Calculated properties

trigonal HfNbWC3 (space group P3m1)
functional: r2SCAN
computed electronic band gap: 0.00 eV

hexagonal VNbC2 (space group P-6m2), biaxial ε∥ = -3%, (0001) plane
functional: revPBE
computed electronic band gap: 0.00 eV

rhombohedral SrTiO3 (space group R3m)
functional: GLLB-SC
computed electronic band gap: 4.16 eV
experiment: SrTiO3 (Pm-3m): band gap = 3.2 eV (bulk)

cubic LiAlCo4Se8 (space group F-43m)
functional: revPBE
computed electronic band gap: 0.34 eV